Calculated properties

CuCoSe<sub>2</sub> in P3m1
functional: DFT (PBE)
remark: not the ground state
magnetic moment: 0.34 μB/atom

rock-salt silver monoiodide
functional: PBE+D3
shear modulus (Hill average): 12.02 GPa
Young's modulus (Hill average): 32.72 GPa
elastic constant C11: 61.45 GPa
elastic constant C12: 28.37 GPa
elastic constant C44: 9.68 GPa
observed: AgI (wurtzite, P63mc): shear modulus = 4.39 GPa (298 K, Hill average of measured single-crystal constants, ultrasonic pulse); AgI (β, P63mc): Young's modulus = 12 GPa